Calculated properties

When a complex of a nitrogen interstitial defect and substitutional tantalum on the hafnium site in m-hafnium dioxide (q = +1, S = 1/2, approximately C1 symmetry) is calculated with DFT-HSE06 (remark: this charge is never the stable one), the N↑ − N↓ summed over all Hf atoms is 0.02 electrons, the N↑ − N↓ summed over all N atoms is 0.54 electrons, the N↑ − N↓ summed over all O atoms is 0.46 electrons and the N↑ − N↓ summed over all Ta atoms is -0.02 electrons.

We ran r2SCAN ΔSCF on r2SCAN+rVV10 geometries on a C atom (in CH3; bonded to 3 H, and to C of the surface) of reacted InMe3 (split into C2H6In (on O) and C2H6 (with CH3 from the slab, with no bond to the surface)) on α-cristobalite SiO2(101) with 4.9 OCH3 per nm² (coverage 0.61 per nm²) (remark: not checked against measurements; other products may be lower) and found that its C 1s core-level shift relative to C bonded to 3 H and In in gas-phase InMe3 is 0.34 eV, its ΔE_IS(C 1s) relative to C bonded to 3 H and In in gaseous InMe3 is 0.29 eV and its final-state contribution to the C 1s core-level shift vs. C bonded to 3 H and In in gas-phase InMe3 is 0.05 eV.

We ran HSE06 on r2SCAN geometries on an O atom (bonded to 3 Ga; 3.99 Å from the defect) at interstitial H (charge -1; as a hydroxyl; nearest metals Ga at 2.4 Å, Ga at 2.6 Å, Ga at 2.7 Å, Ga at 2.7 Å and Ga at 2.8 Å) in amorphous In-Ga-O with In:Ga = 1:5 (remark: such values missed their lab check; a learned potential made the glass; metals trap two of the electrons, and in HSE06 such forms are almost never as stable as charge +1) and found that its ¹⁷O quadrupolar coupling constant C_Q is 5.85 MHz.

We ran transition-state theory on HSE06-D3(BJ)//r2SCAN+rVV10 on the reaction F* + H* → HF(g) (recombinative desorption) at facing atoms of two dimer rows (Ge-F and Ge-H) on otherwise hydrogen-terminated Si(001)-2×1 surface (A_cell = 2.36 nm²) (remark: r2SCAN+rVV10 missed its lab check on barriers; a state with two lone dangling bonds may have a lower, spin-polarized form) and found that its barrier-crossing rate constant at 400 °C expressed as log10(k/s⁻¹) is -2.4, its barrier-crossing rate constant at 600 °C expressed as log10(k/s⁻¹) is 1.2, its barrier-crossing rate constant at 800 °C expressed as log10(k/s⁻¹) is 3.5 and its barrier-crossing rate constant at 1000 °C expressed as log10(k/s⁻¹) is 5.1.

We ran HSE06 on r2SCAN geometries on an In atom (neighbours O at 2.12, 2.13, 2.19, 2.28 and 2.35 Å; H at 1.90 Å; nearest metal In at 3.30 Å; 1.9 Å from the defect) at an O vacancy with one H 2.1 Å away (charge -1; as H on metal; the missing O was bonded to 3 In and 1 Zn; the metals nearest to the vacant site are In at 1.6 Å, In at 1.8 Å, Zn at 2.4 Å, In at 2.8 Å and In at 3.5 Å) in amorphous In-Ga-Zn oxide (In:Ga:Zn = 10:1:1) (remark: such values missed their lab check, which had only other elements; a learned potential made the glass; it may ionize in a larger cell; metals trap two of the electrons, and in HSE06 such forms are almost never as stable as charge +1) and found that its quadrupole coupling constant C_Q of ¹¹⁵In is 73 MHz and its asymmetry parameter η of the electric field gradient tensor is 0.75.

When a complex of a monovacancy and a nitrogen interstitial defect in Ag (elemental silver) (#225) is calculated with DFT-r2SCAN, the Ω_rel (supercell size: 216 sites) is 2.5 Å3, the minimum interatomic distance between the defect atom and Ag is 2.17 Å, the N defect to vacant-site-center distance is 1.84 Å and the net atomic charge of the N defect atom from Bader analysis is -0.98 e.

We ran DFT-r2SCAN on an O atom (bonded to 2 Ga and 1 Zn; 3.24 Å from the defect) at an O vacancy holding one H (charge +1; as H on metal; the missing O was bonded to 1 Ga and 3 Zn; nearest metals Zn at 1.6 Å, Ga at 2.3 Å, Zn at 2.5 Å, Ga at 3.0 Å and Zn at 3.2 Å) in amorphous multicomponent oxide with In, Ga and Zn cations in a mole ratio of 1:3:6 (remark: not checked against measurements; a learned potential made the glass; without the cell's charged background, about 0.2 eV higher per unit of positive charge; with the core hole its sign may differ) and found that its initial-state O 1s core-level shift (CLS) from the mean O binding energy in the defect-free film is 0.08 eV and its defect-induced initial-state shift in the O 1s binding energy of the same atom is 0.22 eV.

We ran binary-encounter-Bethe (BEB) theory on G0W0 levels//ωB97X-D3(BJ) on gaseous SnCl4 (name: tin tetrachloride) (remark: this method missed its lab check) and found that its maximum total electron-impact ionization cross section is 16.3 Å².

When diffusion of the pair of substitutional B and a vacancy on Si sites along the (211) twin boundary in C11b WSi2 is calculated with DFT-PBEsol (remark: not checked against measurements), the segregation energy of the defect from the WSi2 lattice interior (negative = trapped at the boundary) is -1.82 eV.

When the band of the C-H stretch of CH bonded to two C and two Ru (2 modes per cell) at the reacting site after the step RuCp2 → C10H9Ru* + H* (RuCp2 dissociates at a C-H bond of a ring) on Ru(0001) with no preadsorbed species (1.0 nm² per periodic cell) is calculated with rev-vdW-DF2 (remark: not checked against measurements; the product may have lower forms), the infrared intensity I_⊥ (per cell, field perpendicular to the surface plane) is 0.3 km/mol.

We ran DFT-r2SCAN on Rh on Ga's site in Ga3AlP4 (P-43m) (an ordered alloy) (remark: this charge state isn't settled) and found that its net atomic charge of Rh from Bader analysis, defect charge state 0 is 0.00 e and its net atomic charge of Rh from Bader analysis, defect charge state -1 is 0.04 e.

We ran PBEsol at r2SCAN's lattice on a complex of substitutional titanium on the hafnium site and substitutional phosphorus on the silicon site in zircon-type hafnium orthosilicate (charge 0, C2v symmetry, local vibrational mode: the 2nd highest of 2) (remark: its lab check passed, but had no case like this; may lie within the host's longitudinal optical band) and found that its harmonic frequency ω is 1110 cm-1.

We ran LAK + Landauer transport on Ta-for-Si substitution at the Σ5 (310)[001] STGB of fluorite-structured CoSi2 (number of solute atoms per unit GB area = 1.12 nm⁻²) (remark: the same calculation in r2SCAN missed its lab check on pure metals' clean boundaries; a lower structure may exist; may not be converged) and found that its change in specific resistance relative to the clean grain boundary is 0.14 fΩ m², its RA product is 2.61 fΩ m², its mean reflection coefficient for electrons is 67.3 % and its G/A (Landauer) is 0.2575 ×10¹⁵ S/m².

When an N atom (bonded to 1 Si at 1.79 Å and 3 Ga at 1.98 to 2.03 Å; bonded to the added Si; 1.5 Å into the GaN from the interface at the Ga face (0001) of GaN) at a Ga dangling bond (backed by three N) with Si in place of the Ga (charge +1; spin moment 1 μB; 1.0 Å into the GaN from the interface at the Ga face (0001) of GaN) in a stack of Al2SiO5 on GaN(0001) is calculated with r2SCAN ΔSCF on HSE06 geometries (remark: atoms' shifts narrowly missed their lab check; one small model of the interface; the mean of any spin-split line), the N 1s core-level shift (CLS) referenced to the same atom in the defect-free cell is 1.12 eV.

We ran B3LYP-D4/C-PCM on the second intermediate in the aqueous cleavage of the Si-H bond of SiF3-H by water (helped by NH3) (3 further explicit waters, etchant at 1 mol/L, associative path; at this point: adduct) and found that its Si–H(leaving group) distance is 1.493 Å.

We ran r2SCAN+rVV10 on the ligand transfer O* + PCl3 → O-PCl2* + Cl*, which hands Cl to a top Ti atom (originally bonded to 5 O) on clean (110) facet of rutile-structured TiO2 (1.15 nm² slab cell) (remark: not checked against measurements; a higher saddle may lie on the way; a lower path may exist; a spin crossing wasn't calculated; its electronic state is in doubt; other bonds change too; sensitive to the slab's thickness; the saddle covers only a later part of the step; the saddle covers only part of the step) and found that its reverse barrier is 0.66 eV.

We ran G0W0@ωB97X-D3(BJ)//ωB97X-D3(BJ) on gaseous TiCpH (name: (cyclopentadienyl)hydridotitanium) (remark: not checked against measurements) and found that its vertical ionization energy from occupied level 1 (counted from the HOMO, degenerate levels as one) is 6.8 eV, its vertical ionization energy from occupied level 2 (counted from the HOMO, degenerate levels as one) is 7.7 eV, its vertical ionization energy from occupied level 3 (counted from the HOMO, degenerate levels as one) is 9.2 eV, its vertical ionization energy from occupied level 4 (counted from the HOMO, degenerate levels as one) is 9.3 eV, its vertical ionization energy from occupied level 5 (counted from the HOMO, degenerate levels as one) is 9.4 eV and its vertical ionization energy from occupied level 6 (counted from the HOMO, degenerate levels as one) is 13.5 eV.

We ran ωB97X-D3(BJ) on the gas-phase abstraction Cu(P(CH3)3)(acac) + O → Cu(CH3C(O)CHC(CH2)O)(P(CH3)3) + OH (acac: acetylacetonate) and found that its entropy of activation at 298 K and 1 bar relative to the separated reactants on the triplet path is -153.4 J/(mol K) and its change in zero-point energy on going from the free reactants to the triplet transition state is -11.0 kJ/mol.

When migration of Ta along a Σ3 [1-10](111) symmetric tilt grain boundary in fcc-Cu is calculated with DFT-PBEsol (remark: the same calculation in r2SCAN missed its lab check), the energy of substitutional Ta above the most favourable Ta configuration there is 0.00 eV and the energy of the Ta_Cu–V_Cu pair relative to the most stable Ta state there is 1.17 eV.

When Cd on Ge's site in rutile GeO2 (P42/mnm) (in its lowest form at each charge) is calculated with DFT-HSE06 (remark: not checked against measurements), the relaxation volume for q = -1, E_F at the VBM is 13.7 Å3 and the relaxation volume for q = -1, E_F at the CBM is 5.2 Å3.

When gaseous BMe2(O2CH) (name: (formato)dimethylborane) is calculated with binary-encounter-Bethe (BEB) theory on G0W0 levels//ωB97X-D3(BJ) (remark: not checked against measurements), the energy of the electron-impact ionisation cross-section maximum is 81 eV.

We ran r2SCAN-D4//ωB97X-D3(BJ) on the gas-phase protolysis Pt(CH3)2(cod) + HN(CH3)2 → Pt(N(CH3)2)(CH3)(cod) + CH4 (cod: 1,5-cyclooctadiene) (remark: the same calculation in ωB97M-V missed its lab check on activation energies) and found that its Δ‡H at 298 K (singlet PES, referenced to separated reactants) is 136.8 kJ/mol.

When an O atom (neighbours Zn at 1.98 Å (which has 4 O), In at 2.15 Å (5 O), In at 2.21 Å (6 O), In at 2.22 Å (5 O)) in amorphous In-Zn oxide (In:Zn = 2:1) (defect-free, quenched sample 8) is calculated with r2SCAN ΔSCF (remark: not checked against measurements; a learned potential made the glass), the O 1s chemical shift in binding energy, referenced to the average of all O sites in the defect-free film is 0.02 eV.

We ran PW6B95-D3(BJ)//ωB97X-D3(BJ) on the ligand-exchange pathway from BCl(CH3)2 + Al(CH3)3 to B(CH3)3 + Al(CH3)2Cl in the gas phase (remark: not checked against measurements) and found that its heat of reaction ΔH at 298 K is -75.7 kJ/mol.